P substituting for Se in SrFe2OSe2 in Pmmn (1 in 8) was studied in HSE06 (remark: not the ground state; doubtful: the k-points may have missed a band edge, or a crossing of bands), where its calculated widest gap near the Fermi level equals 0.920 eV and its calculated gap between filled and empty levels equals 0.134 eV.
Within SevenNet-0 (machine-learned potential), the (010) surface of CoPt3Ni3 in Imm2, no. 44 (7.2 Å thick film) is found to have a surface energy of 1.81 J/m².
A V_O⁰ center (site 4 of 5) in Engel's salt (KMgH9C2O10) (periodic cell with 46 atoms) was studied in HSE06, where its calculated widest gap near the Fermi level equals 5.229 eV and its calculated gap between filled and empty levels equals 5.229 eV.
Within r2SCAN+SOC, a N_S center (site 4 of 5) in Sn2Mo2S7Te in Cm, no. 8 (1 in every 28 substituted) (remark: doubtful: it includes the strain energy of another functional's geometry) is found to have a substitution energy of 1.32 eV.
A sheet of CdI2-type SiS2 in P-3m1 (2 layers) was studied in HISS, where its calculated band gap equals 2.70 eV.
Within PBEsol, the (010) surface of ordered Hg0.75Zn0.25S in Cm, no. 8 (4.0 Å thick film) is found to have a surface energy of 0.22 J/m².
A (110) slab of MnNi2Al3 (≈8 Å thick, Al → In substitution at the outermost Al sites) was studied in TM, where its net moment equals 0.45 μB per atom.
Within PBE0, Sb2STe2 in P-1, no. 2 is found to have a calculated widest gap near the Fermi level of 1.017 eV and a calculated gap between filled and empty levels of 1.017 eV.